DFT results

When inverse Heusler CoMn2Ge (F-43m) (-2.25% equibiaxial strain in (001), other strain components zero) is calculated with PBEsol+SOC, the electronic DOS in a window of about ±0.2 eV centered on the Fermi energy is 0.798 states/eV per atom, the maximum atom-resolved spin moment is 2.523 μB and the maximum absolute site-resolved orbital moment m_orb is 0.022 μB.
When InScY2Na4S8 (C2/m) is calculated with TASK, the theoretical electronic band gap is 2.4 eV.
We ran DFT-HSE06 on Ni2Pd2TiHf2Sb4 (Pm) (remark: doubtful: it includes the strain energy of another functional's geometry) and found that its E_form is -0.7 eV atom⁻¹.
When AuRhFe (P4/nmm) is calculated with LDA (VWN), the electronic DOS in a window of about ±0.2 eV centered on the Fermi energy is 1.057 states/eV per atom, the degree of spin polarisation around EF is -8.95 % and the maximum atom-resolved spin moment is 2.646 μB.
When CdLaPS (R-3m) is calculated with BEEF-vdW, the elastic Debye temperature θD is 252.3 K.
When C2H3CuClN (P21/m) (on the lattice of C2H3AuClN) is calculated with r2SCAN+D3(BJ), the threshold energy for strong absorption (10 per micrometer) is 3.622 eV, the reflectance at 589 nm is 9.513 %, the RI at 589 nm is 1.892, the imaginary part of the refractive index at 589 nm is 0.000, the RI at 193 nm is 1.778 and the imaginary part of the refractive index at 193 nm is 0.241.
We ran r2SCAN+D3(BJ) on Al2MgSe4 (R-3m) and found that its E_form is -1.1 eV atom⁻¹.
When Zn4Ca2S5Te (P3) is calculated with GW (G₀W₀@r2SCAN), the theoretical electronic band gap is 3.3 eV.
When MnP-type molybdenum monoarsenide (Pnma) is calculated with vdW-DF3-opt1, the electronic DOS in a window of about ±0.2 eV centered on the Fermi energy is 0.601 states/eV per atom.
When Mg2PbCuO4 (Pmm2) (constrained to the CdPbMg2O4 lattice) is calculated with r2SCAN+rVV10, the maximum atom-resolved spin moment is 0.620 μB.
When Cd3PbSeTe3 (P3m1) is calculated with DFT-HSE06, the theoretical lowest direct band-gap energy E_dir is 1.256 eV and the hole effective mass (harmonic mean over directions) is 0.387 m0.
When double perovskite BiCuCs2Cl6 is calculated with DFT-r2SCAN, the E_form is -1.5 eV atom⁻¹.